EuGeS3 (P-1): theory against experiment

Density
- calculated, r2SCAN+rVV10: 4.34 g/cm³
- measured: 4.25 g/cm³ (triclinic, calculated from X-ray cell)